First-principles data

Calculations on MgZnInAl3O8 [Cm] with MACE-MPA-0 (machine-learned potential) yield a Hill shear modulus of 69.95 GPa, an isotropic Young's modulus in the Voigt–Reuss–Hill (VRH) scheme of 184.9 GPa, a Γ-point frequency of the computational cell's topmost phonon branch of 672.3 cm⁻¹, a Mg2InAl3O8–Zn2InAl3O8 mixing energy (Cm endmembers as reference) of -1.053 meV per atom, a Hill-averaged Poisson ratio of 0.321 and a longitudinal sound velocity vl (polycrystalline) of 7.638 km/s.

Calculations on Al1 N4 Sc3 [Pm-3m] with DFT-PBE yield a Hill shear modulus of 158.9 GPa, an isotropic Young's modulus in the Voigt–Reuss–Hill (VRH) scheme of 378.6 GPa, a ScN–AlN mixing energy (Fm-3m endmembers as reference) of 120.9 meV per atom, a Hill-averaged Poisson ratio of 0.191, a longitudinal sound velocity vl (polycrystalline) of 10.00 km/s and a vt (polycrystal) of 6.180 km/s.

With SevenNet-0 (machine-learned potential), we obtain for K2AgBi [Cmcm] a Hill shear modulus of 5.49 GPa, an isotropic Young's modulus in the Voigt–Reuss–Hill (VRH) scheme of 14.35 GPa and a Hill-averaged Poisson ratio of 0.307.

Calculations on Al2 F9 Ga1 [P-3m1] with DFT-PBEsol yield a Hill shear modulus of 70.68 GPa, an isotropic Young's modulus in the Voigt–Reuss–Hill (VRH) scheme of 178.9 GPa, a Γ-point frequency of the computational cell's topmost phonon branch of 744.1 cm⁻¹, a Hill-averaged Poisson ratio of 0.266, a longitudinal sound velocity vl (polycrystalline) of 8.175 km/s and a vt (polycrystal) of 4.620 km/s.

Calculations on Y2Sc3N5 [Immm] with PET-MAD-S 1.6 (machine-learned potential) yield a Hill shear modulus of 136.7 GPa and an isotropic Young's modulus in the Voigt–Reuss–Hill (VRH) scheme of 322.2 GPa.

Calculations on Br1 Cs2 Na2 P1 [P4mm] with DFT-PBE yield a Hill shear modulus of 6.35 GPa, an isotropic Young's modulus in the Voigt–Reuss–Hill (VRH) scheme of 16.22 GPa, an elastic stiffness coefficient c11 of 28.55 GPa and an elastic stiffness coefficient c12 of 2.04 GPa.

Calculations on Al2 Rh1 Ru1 [P4/mmm] with SevenNet-0 (machine-learned potential) yield a Hill shear modulus of 57.50 GPa, an isotropic Young's modulus in the Voigt–Reuss–Hill (VRH) scheme of 156.6 GPa, an elastic stiffness coefficient c11 of 253.9 GPa, an elastic stiffness coefficient c12 of 158.4 GPa, an elastic stiffness coefficient c13 of 154.1 GPa and an elastic stiffness coefficient c33 of 258.1 GPa.

Calculations on F6 Ga1 Sc1 [R-3] with DFT (LDA) yield a Hill shear modulus of 34.73 GPa, an isotropic Young's modulus in the Voigt–Reuss–Hill (VRH) scheme of 72.62 GPa, a Γ-point frequency of the computational cell's topmost phonon branch of 641.4 cm⁻¹, a Hill-averaged Poisson ratio of 0.045, a longitudinal sound velocity vl (polycrystalline) of 4.311 km/s and a vt (polycrystal) of 2.975 km/s.

With SevenNet-l3i5 (machine-learned potential), we obtain for O6 Pb2 Ti1 V1 [P4/mmm] a Hill shear modulus of 69.41 GPa, an isotropic Young's modulus in the Voigt–Reuss–Hill (VRH) scheme of 182.4 GPa, an elastic stiffness coefficient c11 of 227.7 GPa, an elastic stiffness coefficient c12 of 122.1 GPa, an elastic stiffness coefficient c13 of 127.8 GPa and an elastic stiffness coefficient c33 of 263.5 GPa.

With MEAM (force field), we obtain for MnCoNi2 [Pmmm] a Hill shear modulus of 72.25 GPa and an isotropic Young's modulus in the Voigt–Reuss–Hill (VRH) scheme of 191.4 GPa.

Calculations on cesium hexaiodostannate(IV) double perovskite with DFT-PBEsol (remark: doubtful: the run may have ended in a false, metastable or unconverged electronic or spin state) yield a Hill shear modulus of 3.48 GPa, an isotropic Young's modulus in the Voigt–Reuss–Hill (VRH) scheme of 9.49 GPa, an elastic stiffness coefficient c11 of 12.73 GPa, an elastic stiffness coefficient c12 of 10.98 GPa and a Hill-averaged Poisson ratio of 0.363.

With PET-OMat-S (machine-learned potential), we obtain for VPtNi [Imm2] a Hill shear modulus of 94.29 GPa and an isotropic Young's modulus in the Voigt–Reuss–Hill (VRH) scheme of 247.8 GPa.

With MACE-MPA-0 (machine-learned potential), we obtain for Ca1 H4 Mg1 [P21/m] a Hill shear modulus of 22.95 GPa, an isotropic Young's modulus in the Voigt–Reuss–Hill (VRH) scheme of 58.18 GPa, a Hill-averaged Poisson ratio of 0.268, a longitudinal sound velocity vl (polycrystalline) of 6.430 km/s, a vt (polycrystal) of 3.622 km/s and an elastic-constant Debye temperature TD of 542.3 K.

Calculations on Al2 Ga3 N1 P4 [R3m] with PET-OMat-S (machine-learned potential) yield a Hill shear modulus of 46.35 GPa, an isotropic Young's modulus in the Voigt–Reuss–Hill (VRH) scheme of 117.2 GPa, an elastic stiffness coefficient c11 of 144.9 GPa, an elastic stiffness coefficient c12 of 55.44 GPa, an elastic stiffness coefficient c13 of 40.77 GPa and an elastic stiffness coefficient c33 of 185.2 GPa.

With SevenNet-l3i5+D3(BJ) (machine-learned potential), we obtain for B2 K1 O12 Rb2 Ta3 [Amm2] a Hill shear modulus of 67.79 GPa, an isotropic Young's modulus in the Voigt–Reuss–Hill (VRH) scheme of 177.8 GPa, a Γ-point frequency of the computational cell's topmost phonon branch of 1275 cm⁻¹ and a K3B2Ta3O12–Rb3B2Ta3O12 mixing energy (P-62m endmembers as reference) of 0.210 meV per atom.

Calculations on WMo3Se4Te4 [P-6m2] with rev-vdW-DF2 yield a Hill shear modulus of 33.16 GPa, an isotropic Young's modulus in the Voigt–Reuss–Hill (VRH) scheme of 79.83 GPa, an elastic stiffness coefficient c11 of 149.0 GPa, an elastic stiffness coefficient c12 of 33.92 GPa and an elastic stiffness coefficient c13 of 12.92 GPa.